Computed values

| Crystal | Space group | System | Theory | Remark | Formation energy [eV] |
|---|---|---|---|---|---|
| HfTi2O6 | No. 1 | neutral oxygen monovacancy (V_O) (site 3 of 6), 36-atom cell, from the pure elements | SevenNet-0 (machine-learned potential) | - | 4.2 |
| PtBi2Se | R-3m | neutral Se vacancy, 28-atom cell, from the pure elements | AM05 | doubtful: it includes the strain energy of another functional's geometry | 1.0 |